First-principles data

formula & symmetry & theory & result \\
\hline
rhombohedral LaLuAl$_2$O$_6$ & R3 & PBE & Hill-averaged shear modulus G$_H$ 104.0 GPa; E$_{Hill}$ 257.9 GPa; highest zone-center phonon frequency of the computed cell 717.6 cm-1; formation energy referenced to the R3c phases of LuAlO$_3$ and LaAlO$_3$ 25.77 meV atom⁻¹; Hill-averaged Poisson ratio 0.240; longitudinal wave speed c$_L$ in a polycrystal 6.525 km/s \\
tetragonal ordered LiGaSi$_{0.5}$Ge$_{0.5}$ & P$\bar{4}$m2 & PET-OMat-S (machine-learned potential) & Hill-averaged shear modulus G$_H$ 40.94 GPa; E$_{Hill}$ 100.5 GPa; formation energy referenced to the F$\bar{4}$3m phases of LiGaSi and LiGaGe 2.289 meV atom⁻¹; Hill-averaged Poisson ratio 0.227; longitudinal wave speed c$_L$ in a polycrystal 5.359 km/s; polycrystalline transverse sound velocity 3.186 km/s \\